cubic scandium mononitride
functional: RPBE//rev-vdW-DF2
remark: not checked against measurements
energy of formation: -1.72 eV per atom
experimental value: formation enthalpy = -285 kJ/mol (298 K)

RuBr3 (P63/mcm)
functional: optB88-vdW//rev-vdW-DF2
remark: not checked against measurements; has imaginary modes; open d shells are described poorly without a U
energy of formation (from solid Ru and Br₂ gas): -0.60 eV per atom